Q: What does PET-MAD-S 1.6 (machine-learned potential) give for monoclinic RuPdGeSi (P2_1)?
A: The bulk elastic modulus is 181 GPa.

Task: estimate the PBE+D3 result for Sn substituting for Ga (Sn_Ga) (next to 1 Ga and 3 Se) in trigonal In2Ga2SSe3 (P3m1) (1-in-8 replacement) (remark: doubtful: it includes the strain energy of another functional's geometry).
Answer: ΔE_sub 1.30 eV

Task: estimate the DFT (PBE) result for monoclinic Li2GeSeS2 (Cc).
Answer: atomic volume 22.0 A^3/atom

Q: What does r2SCAN meta-GGA give for a neutral missing Ge atom (V_Ge) (site 6 of 6) in trigonal Ge3C (P3m1) (32-atom simulation cell)?
A: The density of states within about 0.4 eV of the Fermi energy is 0.164 states/eV per atom.

Task: estimate the DFT (PBE) result for monoclinic Co10AgPd3 (Pm).
Answer: magnetic moment per atom 1.29 μB per atom

Task: estimate the DFT (PBEsol) result for a (111)-oriented film of Ni3Pd (ca. 8 Å thick, outermost nickel exchanged for copper) (remark: doubtful).
Answer: magnetic moment per atom 0.26 μB per atom

Q: What does r2SCAN meta-GGA give for the (100) surface plane of tetragonal LaFeSi (P4/nmm) (film 8.1 angstroms in thickness) (remark: doubtful)?
A: The surface formation energy is 1.45 J/m².

Task: estimate the HSE06@PBE result for orthorhombic germanium monosulfide.
Answer: calculated bandgap energy 1.61 eV
Experimentally, it has a band gap of 1.65 eV (orthorhombic, direct).

Task: estimate the RPBE result for Mo substituting for Bi in K2BiNbO6 (Fm-3m) (1 in 4) (remark: doubtful: it includes the strain energy of another functional's geometry).
Answer: ΔE_sub -7.65 eV

Task: estimate the r2SCAN meta-GGA result for the (11-20) surface of CdScInO4 (R3m) (8.7 Å film).
Answer: calculated smallest valence-to-conduction band gap at the same k-point 2.036 eV

Q: What does DFT (PBEsol) give for the (11-20) surface plane of trigonal ZrTa2C3 (P-3m1) (film 9.6 angstroms in thickness)?
A: The surface formation energy is 3.59 J/m².

Task: estimate the DFT-LDA result for alpha-molybdenum trichloride.
Answer: magnetic moment per atom 0.00 μB per atom

Q: What does r2SCAN meta-GGA give for the (0001) surface plane of hexagonal silver arsenide (P6_3/mmc) (film 9.6 angstroms in thickness) (remark: doubtful: it includes the strain energy of another functional's geometry)?
A: The surface formation energy is 0.72 J/m².

Task: estimate the DFT-LDA result for the (10-10) surface plane of hexagonal Sc2Al (P6_3/mmc) (film 8.4 angstroms in thickness).
Answer: E_vac − EF 3.30 eV

Task: estimate the BLYP result for TiGeO4 (C2/c).
Answer: calculated largest Eg near the Fermi energy 2.676 eV and calculated HOMO-LUMO gap 2.676 eV

Q: What does PET-OMat-S (machine-learned potential) give for tetragonal La4MnFeCo2Si4 (I-42m)?
A: The atomic volume is 20.3 A^3/atom.